{"formula": "β-Si3N4", "case": "native N interstitial (N_{i}), net magnetization 1 μB (q = +2), 0 μB (q = +1)", "xc": "r2SCAN", "remark": "one charge would lose its carrier to a band; from an extrapolated curve; such barriers missed their lab check, and real ones can be far lower", "Marcus barrier height for hole trapping at the defect with charge +1 [eV]": 0.39}
{"formula": "monoclinic HfO2", "case": "interstitial C atom (C_{i}), M_tot = 1 μ_B at q = -3, M_tot = 0 μ_B at q = -4, metastable state at q = -4", "xc": "HSE06", "remark": "one charge is never the lowest (negative U); the same atoms are lower as another defect; the host also self-traps holes; such barriers missed their lab check, and real ones can be far lower", "Marcus barrier height for hole trapping at the defect with charge -4 [eV]": 1.56}
{"formula": "wurtzite GaN", "case": "substitutional Ti on the Ga site (TiGa), net magnetization 0 μB (q = +1), 1 μB (q = 0)", "xc": "r2SCAN", "remark": "one charge would lose its carrier to a band; from an extrapolated curve; such barriers missed their lab check, and real ones can be far lower", "Marcus electron-capture barrier, q = +1 [eV]": 0.33, "Marcus barrier height for hole trapping at the defect with charge 0 [eV]": 2.03}
{"formula": "diamond cubic Si", "sg": "Fd-3m", "case": "Zn on Si's site next to a vacancy of Si, net spin 1 μB at charge -1 and 2 μB at charge -2, in a metastable form at charge -2", "xc": "HISS", "remark": "it has rearranged away from the named sites; the spin is unsure; other motions may carry the capture; the carrier changes its orbital on the way; one vibration describes it poorly; such barriers missed their lab check, and real ones can be far lower", "Marcus barrier height for hole trapping at the defect with charge -2 [eV]": 1.36}
{"formula": "4H-SiC", "sg": "P63mc", "case": "Be on C's site, on the quasi-cubic site of C, net spin 2 μB at charge 0 and 1 μB at charge -1", "xc": "HSE06", "remark": "the same atoms are lower as another defect; the spin is unsure; the carrier changes its orbital on the way; such barriers missed their lab check, and real ones can be far lower", "Marcus electron-capture barrier, q = 0 [eV]": 0.64, "Marcus barrier height for hole trapping at the defect with charge -1 [eV]": 0.86}